Simulation summary

At the PET-MAD-S 1.6 (machine-learned potential) level, GaIn₅P₃Sb₃ (P3m1, #156) shows a lowest optical phonon frequency at Γ (imaginary shown as negative) of 26.81 cm⁻¹.
At the PBEsol level, MoNb (Pm3̄m, #221) shows a mean atomic volume of 16 A^3/atom.
According to r²SCAN, Nb₉S₈ (P1, #1) (at the lattice parameters of V₉S₈) has a mean nearest-neighbour distance of 2.394 angstrom and an average distance from the Nb site to its first coordination shell of 2.569 angstrom.
At the PBEsol level, Ge₃Si₃N₈ (R3, #146) (at the lattice parameters of Zr₃Si₃N₈) shows a calculated minimum direct band gap of 0.624 eV.
At the QSGW level, chalcopyrite magnesium silicon diphosphide (uniaxial [110] strain of -4.5%) shows a calculated energy gap of 2.4 eV. Experimentally, unstrained MgSiP2 (chalcopyrite, I-42d) has a band gap of 2.03 eV (298 K, pseudodirect, E perpendicular to c, photoconductivity).
At the r²SCAN level, TaHf7N4 (P3m1) (+0.8% biaxial strain in the (0001) plane) shows a DOS within ~0.4 eV of EF of 0.517 states/eV per atom, a strain energy of 2.487 meV per atom and a mean in-plane normal stress in the tension-positive convention of 3.337 GPa.
According to PBEsol, In₅LiS₄Se₄ (P4̄2m, #111) (uniaxial [110] strain of -1%) (remark: doubtful) has a hole effective mass mh* harmonically averaged over directions of 0.375 m_e.
At the r²SCAN level, Cd₃MgSeTe₃ (P3m1, #156) shows a calculated minimum direct band gap of 1.031 eV.